Simulation summary

r2SCAN+rVV10 gives a w-Al0.67Sc0.33N(0001) capacitor (Pt(111) electrodes, shorted, V = 0) (8 cation planes thick, ordered alloy with zigzag chains of the rarer cation, fcc Pt strained to fit the film, abrupt single-domain model, with Ga in place of all the outermost cations at its top interface, polarized toward the top interface, at the interface that the polarization points toward) (remark: not checked against measurements) a height of the first electrode layer above the film's outermost cations of 2.35 Å, an intralayer buckling of the electrode's 1st layer of 0.04 Å, a QTAIM charge per unit area on the closer half of the electrode of -2.99 e/nm², a mean Bader charge on the outermost nitrogen atoms of the film of -1.68 e and a maximum height of the film's N atoms above its outermost cation plane of -0.47 Å.
transition-state theory on r2SCAN+rVV10 gives a single Nb adatom at a triangular-microfacet step edge (B step) on the (111) face of Ir (remark: this method missed its lab check on barriers; the program warned about an electronic state) a k_terrace per path for hopping (T = 25 °C) of 16000 s⁻¹, a k_terrace per path for hopping (T = 100 °C) of 730000 s⁻¹, a k_terrace per path for hopping (T = 250 °C) of 5.8e+07 s⁻¹ and a k_terrace per path for hopping (T = 400 °C) of 6.5e+08 s⁻¹.